Simulation summary

Formula & Symmetry & Case & Functional & Remark & Result \\
\hline
Cs2PuCl6 & P-3m1 & selenium-for-chlorine substitution (Se(Cl)), substituted fraction x = 1/18 & r²SCAN & doubtful: the cell isn't fully relaxed & computed max. energy gap near EF 0.750 eV; computed energy gap between occupied and unoccupied states 0.750 eV \\
La3Sn4Bi & I4/mcm & neutral tin antisite on the bismuth site (Sn(Bi)), supercell of 32 atoms & HSE03 & - & DOS within ~0.4 eV of EF 0.480 states/eV per atom \\
Mg4AgGa5 & P4/mmm & (101) surface, 11.9 Å film & DFT-LDA & doubtful: it includes the strain energy of another functional's geometry & γ_surf 0.92 J/m2 \\
MgIrZn2O6 & R3 & - & MS-PBEl & - & DOS within ~0.4 eV of EF 0.545 states/eV per atom \\
HfRh4Zn2Si & P4/mmm & gallium-for-silicon substitution (Ga(Si)), substituted fraction x = 1/4 & r²SCAN & - & DOS within ~0.4 eV of EF 0.222 states/eV per atom \\
LaScPd2(110) surface & P4/mmm & film 7.2 angstroms in thickness & HSE & - & E_vac − EF 3.02 eV \\
Ti5Nb3CN7 & Cm & W substituting for Ti (site 3 of 4), 1 in 10 & r²SCAN & - & substitution energy E_sub 3.57 eV \\
Cu2SiTe4 & I-42m & - & DFT-LDA & - & DOS within ~0.4 eV of EF 0.603 states/eV per atom \\
TiCoNiZn(100) surface & I-4m2 & film 5.8 angstroms in thickness & HSE & - & computed band gap 0.00 eV \\
Ge2PtS2Te2 & C2/m & free-standing 2D crystal, 2 monolayers & rVV10 & - & E_vac − E_VBM 5.81 eV \\
ordered Sc0.25In0.5Al0.25N & R3m & - & MACE-MPA-0 (machine-learned potential) & - & elastic stiffness constant C44 93.47 GPa; Voigt-Reuss-Hill Poisson ratio ν_VRH 0.270; longitudinal wave velocity of the polycrystalline aggregate 7.118 km/s; speed of sound (shear waves, polycrystal) 3.995 km/s; Debye temperature ΘD from the average sound velocity 586.4 K \\
Cu2ZrS3 & P21/m & - & r2SCAN+D3(BJ) & - & atomic volume 18.9 Å³ per atom \\